Computed values

- LaLuY2O6 (space group I-42m): SevenNet-l3i5 (machine-learned potential) lowest ω_opt(Γ) (< 0 if imaginary) -271.6 cm^-1